formula  case  functional  remark  log10 k_fwd (s⁻¹) at 200 °C  log10 k_fwd (s⁻¹) at 300 °C  log10 k_fwd (s⁻¹) at 400 °C
the reaction SiH2I2* → SiHI2* + H* on Ni/Si-terminated NiSi(111) precovered with 1.9 Me-amd per nm²  1.54 nm² cell, Me-amd: N,N'-dimethylacetamidinate  harmonic transition-state theory on rev-vdW-DF2  this method missed its lab check on clean surfaces' barriers; a pose with a barely broken bond is lower; an adsorbed state may be short-lived; it may split as it lands; the layer rearranges into a higher form than its reference, and a lower one may exist; the search may have missed a lower arrangement of the layer; getting through the layer probably has a higher barrier; only an estimate, as no saddle converged  11.5  11.8  12.0